Computed values

Task: estimate the PBE+D3(BJ) result for LaY3Ge2I4 [Pm].
Answer: average bond length from La to its 6 closest atoms 3.116 angstrom and average bond length from Y to its 6 closest atoms 3.024 angstrom